[PBEsol ΔSCF on HSE06 geometries] Si3N4 on the polar faces of Al0.25Ga0.75N, N atom (bonded to 2 Si at 1.66 to 1.71 Å with an angle of 151°; 2.8 Å from the defect's centre; 1.4 Å into the amorphous Si3N4 from the interface at the N face (000-1) of Al0.25Ga0.75N) at an N dangling bond (backed by two Ga and one Al) (charge -1; 0.7 Å into the Al0.25Ga0.75N from the interface at the N face (000-1) of Al0.25Ga0.75N) in a stack (remark: atoms' shifts narrowly missed their lab check; one small model of the interface; the defect has rebonded away from its first site; includes this model's interface dipole): N 1s CLS vs. the mean BE in the defect-free Al0.25Ga0.75N interior = -1.65 eV, initial-state contribution to the N 1s core-level shift relative to the mean line position inside defect-free Al0.25Ga0.75N = -1.94 eV, final-state contribution to the N 1s binding-energy shift relative to the mean line inside defect-free Al0.25Ga0.75N = 0.29 eV
[PBEsol ΔSCF on r2SCAN+rVV10 geometries] clean NiSi(010) surface (indexed in Pnma with b as the shortest axis), surface Ni atom (bonded to H and 5 Si, and to Si of the adsorbate; 0.1 Å above the adsorbate-free surface's top heavy atom) beside intact adsorbed SiH2(NHtBu)2, adsorbed at an areal density of 0.44/nm² (remark: its lab check passed, but had no case like this; the thin slab distorts; the surface is metastable, as it has a lower form): XPS chemical shift of Ni 2p3/2 from the substrate component = -0.24 eV
[HSE06] Ge_2O≡Ge• dangling bond with added OH, near the Al2O3/Ge(001) interface, bottom interface Ge(001)/Al2O3, no. 2, 0.2 Å on the Ge side (remark: one site in one model; the site was built around H, so may be tight; a lower structure may be missing; the passivant also bonds to other atoms; not checked against measurements): ΔE_pass vs. O2 and H2 molecules, Fermi level at the Ge midgap (exothermic < 0) = -2.76 eV, passivation energy with H2O, releasing 1/2 H2 (negative if exothermic, Fermi level at Ge midgap) = -0.15 eV
[HSE06] BN in F-43m, C on B's site next to O on N's site, in its lowest form at each charge (remark: not checked against measurements): formation energy relative to the unstrained crystal at -1.5% hydrostatic volume strain, defect charge 0 = 56 meV, formation energy relative to the unstrained crystal at +1.5% hydrostatic volume strain, defect charge 0 = -57 meV, formation energy relative to the unstrained crystal at -2% biaxial strain in the (001) plane, most stable orientation, defect charge 0 = 91 meV, formation energy relative to the unstrained crystal at +2% biaxial strain in the (001) plane, most stable orientation, defect charge 0 = -142 meV, change in defect formation energy at -1% strain under uniaxial stress along [110] for charge state 0, most favorable orientation = -64 meV, change in defect formation energy at +1% strain under uniaxial stress along [110] for charge state 0, most favorable orientation = -130 meV
[HSE06] rutile titania in P42/mnm, no. 136, Ti-site Ir (IrTi), μ_tot(q = 0) = 1 μB, μ_tot(q = -1) = 0 μB (remark: depends on the cell's size; such barriers missed their lab check, and real ones can be far lower): classical barrier for electron capture at charge state 0 (configuration-coordinate diagram) = 0.32 eV, electron capture barrier from Marcus theory (initial charge state 0) = 0.28 eV
[LAK on r2SCAN geometries] amorphous multicomponent oxide with In, Ga and Zn cations in a mole ratio of 3:1:2, O atom (of a hydroxyl; neighbours Zn at 1.95 Å (which has 4 O), In at 2.26 Å (5 O), In at 2.47 Å (7 O); H at 0.972 Å; 0.97 Å from the defect) at interstitial H (charge -1; as a hydroxyl; nearest metals Zn at 2.6 Å, In at 2.8 Å, Ga at 2.8 Å, In at 2.8 Å and Zn at 2.9 Å) (remark: such values missed their lab check; a learned potential made the glass; it may ionize in a larger cell; metals trap two of the electrons, and in HSE06 such forms are almost never as stable as charge +1): ¹⁷O NMR quadrupolar coupling parameter C_Q = -7.12 MHz, η (EFG) = 0.12
[HSE06 on r2SCAN geometries] an extra In atom in amorphous CaMgSi2O6, charge 0, mean over cells' lowest sites (remark: not checked against measurements; a learned potential made the glass): dissolution energy with respect to a free In atom = 0.54 eV
[harmonic transition-state theory on rev-vdW-DF2] the reaction Ir(acac)3* → Ir(CH3C(O)CC(CH3)O)(acac)2* + H* on Ir(211) precovered with 4.4 Al per nm², 1.82 nm² cell, acac: acetylacetonate (remark: this method missed its lab check on clean surfaces' barriers; may be too fast, as any rise to the separated fragments isn't counted): log₁₀ of the forward rate constant kf (s⁻¹) at 200 °C = 12.0, log₁₀ of the forward rate constant kf (s⁻¹) at 300 °C = 12.4, log₁₀ of the forward rate constant kf (s⁻¹) at 400 °C = 12.7, log10 of the reactive sticking probability at 300 °C = 0.0
[harmonic transition-state theory on RPBE//rev-vdW-DF2] CCCHCC* → CCCCC* + H* on I-precovered Al/Co-terminated CoAl(110) (3.3 I/nm²), A = 0.91 nm²: log₁₀ of the forward rate constant kf (s⁻¹) at 200 °C = -9.0, log₁₀ of the forward rate constant kf (s⁻¹) at 300 °C = -5.0, log₁₀ of the forward rate constant kf (s⁻¹) at 400 °C = -2.2, common logarithm of the rate constant of the back reaction in s⁻¹ per site, at 300 °C and unit coverages = 0.3
[r2SCAN+rVV10] polar Pca2₁ HfO2 with cation-site fractions of 6.25% Y and 3.12% Mo, zero stress, one Hf29Y2MoO64 SQS supercell, best unconstrained minimum-energy path found for switching 32 f.u. (remark: not checked against measurements): energy barrier for polarization reversal = 49.8 meV per formula unit
[PBEsol] Ta substituting for Al at the Σ5 (310)[001] symmetric tilt grain boundary in θ-CuAl2, one solute atom per 0.91 nm² (remark: not checked against measurements): effect of solute on work of separation, per solute atom, Rice-Wang (positive = cohesion-enhancing, negative = embrittling), ground-state solute site on either fracture surface = 0.29 eV
[r2SCAN on r2SCAN+rVV10 geometries] MoS2 (2H polytype, P63/mmc) containing 3.7×10²⁰ Te atoms per cm³ on 1% of its S lattice sites, bulk layered structure, periodically repeated neutral impurities, r2SCAN+rVV10 lattice of the pure host, spin-orbit coupling not included (remark: the same calculation in HSE06 missed its lab check): computed doping-induced change in the separation of the host-like conduction and valence band edges = -0.017 eV